CdSiP2 (I-42d, tetragonal), -2.4% strain along [110], no Poisson relaxation
functional: vdW-DF-cx
theoretical direct band gap: 1.287 eV
expt.: unstrained CdSiP2 (chalcopyrite, I-42d): smallest direct gap 2.75 eV (300 K, electroreflectance)